Computed values

Formula; System; Theory; Average chemisorption or physisorption energy per adsorbate at 1.0 per nm², negative if bound [eV]; Average chemisorption or physisorption energy per adsorbate at 2.0 per nm², negative if bound [eV]; Average chemisorption or physisorption energy per adsorbate at 2.9 per nm², negative if bound [eV]; Average chemisorption or physisorption energy per adsorbate at 3.9 per nm², negative if bound [eV]; Average chemisorption or physisorption energy per adsorbate at 4.9 per nm², negative if bound [eV]; Average chemisorption or physisorption energy per adsorbate at 5.9 per nm², negative if bound [eV]
NH₃/Ru(0001); surface cell area 1.02 nm²; r2SCAN+rVV10//rev-vdW-DF2; -1.30; -1.22; -1.15; -1.09; -0.97; -0.88